the gas-phase dissociative ionization e⁻ + SiF2(NHMe) → SiF2 + NHMe⁺ (rearranged) + 2 e⁻ | CCSD(T)//ωB97X-D3(BJ) (remark: not checked against measurements) | thermochemical threshold E_th(0 K) 8.23 eV
dissociative electron attachment to gas-phase WSF₄ yielding S⁻ and WF₄ | B2GP-PLYP-D3(BJ)//ωB97X-D3(BJ) (remark: not checked against measurements) | thermochemical threshold E_th(0 K) 3.13 eV
gas-phase dissociative ionization e⁻ + Ru(OMe) → Ru⁺ + OCH3 + 2 e⁻ | CCSD(T)//ωB97X-D3(BJ) (remark: not checked against measurements; an atom's spin-orbit lowering may be too small) | thermochemical threshold E_th(0 K) 10.01 eV
gas-phase dissociative ionization e⁻ + Hf(OMe)3 → Hf(OMe)2⁺ + OCH3 + 2 e⁻ | B2GP-PLYP-D3(BJ)//ωB97X-D3(BJ) (remark: not checked against measurements) | thermochemical threshold E_th(0 K) 11.03 eV
gas-phase dissociative ionization e⁻ + MoCl3(NMe2) → MoCl3⁺ + NMe2 + 2 e⁻ | PBE0-D3(BJ)//ωB97X-D3(BJ) (remark: not checked against measurements) | thermochemical threshold E_th(0 K) 11.78 eV
reaction GaFBr₂(g) + e⁻ → GaFBr⁻(g) + Br(g) | PBE0-D3(BJ)//ωB97X-D3(BJ) (remark: not checked against measurements) | thermochemical threshold E_th(0 K) 0.54 eV
the gas-phase dissociative ionization e⁻ + mmp → Me2CO⁺ + CH2OMe + 2 e⁻, parent molecule: 1-methoxy-2-methyl-2-propoxyl radical | B2GP-PLYP-D3(BJ)//ωB97X-D3(BJ) (remark: not checked against measurements) | thermochemical threshold E_th(0 K) 9.48 eV
gas-phase dipolar dissociation e⁻ + GeI → Ge⁺ + I⁻ + e⁻ | PBE0-D3(BJ)//ωB97X-D3(BJ) (remark: not checked against measurements) | thermochemical threshold E_th(0 K) 7.84 eV
the gas-phase dissociative electron attachment e⁻ + SnMe3(CH2SiMe3) → SnMe3⁻ + CH2SiMe3 | B2GP-PLYP-D3(BJ)//ωB97X-D3(BJ) (remark: not checked against measurements) | thermochemical threshold E_th(0 K) 1.47 eV
the gas-phase dissociative ionization e⁻ + IrMeF2 → IrF2⁺ + CH3 + 2 e⁻ | CCSD(T)//ωB97X-D3(BJ) (remark: not checked against measurements) | thermochemical threshold E_th(0 K) 13.07 eV
dissociative electron attachment to gas-phase BCl₂(AsH₃) yielding Cl⁻ and BCl(AsH₃) | B2GP-PLYP-D3(BJ)//ωB97X-D3(BJ) (remark: not checked against measurements; a ligand is only loosely held, with no true bond) | thermochemical threshold E_th(0 K) 0.39 eV
the gas-phase dissociative electron attachment e⁻ + Cu(acac)(PF3) → Cu(PF3)⁻ + acac, acac: acetylacetonato | PBE0-D3(BJ)//ωB97X-D3(BJ) (remark: not checked against measurements) | thermochemical threshold E_th(0 K) 3.02 eV
the gas-phase dissociative ionization e⁻ + MnBr → Mn⁺ + Br + 2 e⁻ | PBE0-D3(BJ)//ωB97X-D3(BJ) (remark: not checked against measurements; includes a large, rough spin-orbit shift) | thermochemical threshold E_th(0 K) 10.31 eV
reaction RuH(CO)₄(g) + e⁻ → Ru(CO)₄⁻(g) + H(g) | PBE0-D3(BJ)//ωB97X-D3(BJ) (remark: not checked against measurements) | thermochemical threshold E_th(0 K) 0.36 eV
gas-phase dissociative ionization e⁻ + Mo(NtBu)2(OH)2 → Mo(NtBu)2(OH) + OH⁺ + 2 e⁻ | B2GP-PLYP-D3(BJ)//ωB97X-D3(BJ) (remark: not checked against measurements) | thermochemical threshold E_th(0 K) 17.50 eV
dissociative electron attachment to gas-phase TiCl₂Br yielding Br⁻ and TiCl₂ | B2GP-PLYP-D3(BJ)//ωB97X-D3(BJ) (remark: not checked against measurements) | thermochemical threshold E_th(0 K) 0.60 eV
gas-phase ion-pair formation e⁻ + Hf(vinyl)4 → Hf(vinyl)3⁺ + C2H3⁻ + e⁻ | r²SCAN-D4//ωB97X-D3(BJ) (remark: not checked against measurements) | thermochemical threshold E_th(0 K) 8.68 eV
gas-phase dissociative ionization e⁻ + SiH(OMe)2 → Si(OMe)2⁺ + H + 2 e⁻ | CCSD(T)//ωB97X-D3(BJ) (remark: not checked against measurements) | thermochemical threshold E_th(0 K) 10.28 eV
the gas-phase dissociative ionization e⁻ + ZnH(OtBu) → Zn(OtBu)⁺ + H + 2 e⁻ | r²SCAN-D4//ωB97X-D3(BJ) (remark: not checked against measurements) | thermochemical threshold E_th(0 K) 11.39 eV
the gas-phase dissociative ionization e⁻ + ZnMe(GeH3) → ZnMe⁺ + GeH3 + 2 e⁻ | ωB97M-V//ωB97X-D3(BJ) (remark: not checked against measurements) | thermochemical threshold E_th(0 K) 10.15 eV
gas-phase dissociative ionization e⁻ + APTES → CH3CH2OSi(CH2CH2)(OCH2CH3)2⁺ + CH2NH2 + 2 e⁻, parent molecule: (3-aminopropyl)triethoxysilane | ωB97M-V//ωB97X-D3(BJ) (remark: not checked against measurements) | thermochemical threshold E_th(0 K) 9.64 eV
gas-phase ion-pair formation e⁻ + SnF4(NMe3) → SnF3(NMe3)⁺ + F⁻ + e⁻ | ωB97M-V//ωB97X-D3(BJ) (remark: not checked against measurements) | thermochemical threshold E_th(0 K) 8.67 eV
dipolar dissociation (DD) channel e⁻ + FeOF → O⁻ + [FeF]⁺ + e⁻ (gas phase) | ωB97M-V//ωB97X-D3(BJ) (remark: not checked against measurements; unsure, as CCSD(T) disagrees; a ground state's spin is unsure) | thermochemical threshold E_th(0 K) 10.84 eV
the gas-phase dissociative electron attachment e⁻ + MgBr(NH2) → MgBr⁻ + NH2 | CCSD(T)//ωB97X-D3(BJ) (remark: not checked against measurements) | thermochemical threshold E_th(0 K) 1.90 eV
gas-phase dissociative ionization e⁻ + AlH(iBu) → Al(iBu) + H⁺ + 2 e⁻ | CCSD(T)//ωB97X-D3(BJ) (remark: not checked against measurements) | thermochemical threshold E_th(0 K) 15.60 eV
gas-phase dissociative ionization e⁻ + AlEt2Cl → AlEt2 + Cl⁺ + 2 e⁻ | r²SCAN-D4//ωB97X-D3(BJ) (remark: not checked against measurements) | thermochemical threshold E_th(0 K) 18.22 eV
the gas-phase ion-pair formation e⁻ + TaCl4(OCH2CF3) → TaCl3(OCH2CF3)⁺ + Cl⁻ + e⁻ | B2GP-PLYP-D3(BJ)//ωB97X-D3(BJ) (remark: not checked against measurements) | thermochemical threshold E_th(0 K) 7.01 eV
gas-phase dissociative ionization e⁻ + Ru(CO)2(PMe3) → Ru(CO)2⁺ + PMe3 + 2 e⁻ | B2GP-PLYP-D3(BJ)//ωB97X-D3(BJ) (remark: not checked against measurements) | thermochemical threshold E_th(0 K) 9.97 eV
the gas-phase ion-pair formation e⁻ + SiHFBrI → SiHFBr⁺ + I⁻ + e⁻ | ωB97M-V//ωB97X-D3(BJ) (remark: not checked against measurements) | thermochemical threshold E_th(0 K) 8.08 eV
dissociative ionization of gas-phase GaCl(OH₂) by electron impact to give Ga(OH₂)⁺ + Cl + 2e⁻ | ωB97M-V//ωB97X-D3(BJ) (remark: not checked against measurements) | thermochemical threshold E_th(0 K) 9.93 eV
gas-phase dissociative electron attachment e⁻ + AlCl2(NHtBu) → AlCl(NHtBu)⁻ + Cl | PBE0-D3(BJ)//ωB97X-D3(BJ) (remark: not checked against measurements) | thermochemical threshold E_th(0 K) 3.33 eV
gas-phase dissociative electron attachment e⁻ + RuCpMe(CO) → RuCpMe⁻ + CO | r²SCAN-D4//ωB97X-D3(BJ) (remark: not checked against measurements; a ground state's spin is unsure) | thermochemical threshold E_th(0 K) 1.91 eV